First-principles data

Ti6NbAl5 in P2/m; WC (remark: doubtful: it includes the strain energy of another functional's geometry); heat of formation: -0.35 eV/atom
trigonal hafnium titanium molybdenum telluride (HfTi3MoTe10) in P3m1, #156; PET-OMat-S (machine-learned potential) (remark: doubtful: it includes the strain energy of another functional's geometry); heat of formation: -0.58 eV/atom